Formula & Symmetry & Case & Theory & Remark & Result \\
\hline
ditantalum silicide & I4/mcm & 0.2 at.% excess Ta & PBEsol + transition-state theory with r²SCAN vibrations & the same calculation in r2SCAN missed its lab check on diffusion in compounds; a lower path may exist & Arrhenius activation energy at 300 °C of the net-transport (not tracer) diffusivity of whole formula units (in the basal plane) 6.27 eV; log10 of the net-transport (not tracer) diffusivity of whole formula units in cm²/s at 100 °C (in the basal plane) -85.2; log10 of the net-transport (not tracer) diffusivity of whole formula units in cm²/s at 300 °C (in the basal plane) -55.7; log10 of the net-transport (not tracer) diffusivity of whole formula units in cm²/s at 400 °C (in the basal plane) -47.5 \\
sapphire (aluminum oxide) & - & Al-site Ru, charge -1 & r2SCAN & such values missed their lab check, which had only other elements & initial-state Al 2p binding-energy shift from the perfect crystal (one atom 2.6 Å from the defect's centre) -0.32 eV; initial-state Al 2p binding-energy shift from the perfect crystal (mean over 3 atoms 2.8 Å from the defect's centre) -0.44 eV; initial-state Al 2p binding-energy shift from the perfect crystal (mean over 3 atoms 3.3 Å from the defect's centre) -0.52 eV; initial-state Al 2p binding-energy shift from the perfect crystal (mean over 2 atoms 3.6 Å from the defect's centre) -0.51 eV \\
methylated amorphous SiO2 (a model of SiOCH), with 2.8 Si-CH3 and 1.4 OH per nm², carrying the product of O-H* + Ru(cymene)(chd) → O-Ru(cymene)(chd·H)* & - & reaction Ru(cymene)(chd·H)* + H2 → RuH(cymene)(chd·H)* + H* (with that H on an atom that held the fragment), 1.45 nm² cell, gas at 10 Pa & transition-state theory on optB88-vdW//r²SCAN+rVV10 & not checked against measurements; a by-product's leaving isn't counted; a lower path may exist; a product has no bond to the surface, and might desorb; one patch of a glass that a learned potential made; other bonds change too; the product can fall back, so it assumes a further step that takes 1 s; the slab may have a lower form; with estimated vibrations & log10 of the net rate per site in s⁻¹, ignoring competing reactions (150 °C) -8.7; log10 of the net rate per site in s⁻¹, ignoring competing reactions (250 °C) -6.6; log10 of the net rate per site in s⁻¹, ignoring competing reactions (350 °C) -6.9; log10 of the net rate per site in s⁻¹, ignoring competing reactions (450 °C) -7.4 \\
gas-phase dissociative ionization e⁻ + ZnMe2(OMe2) → ZnMe2⁺ + Me2O + 2 e⁻ & - & - & ωB97M-V//ωB97X-D3(BJ) & not checked against measurements & thermochemical threshold energy at 0 K 9.28 eV \\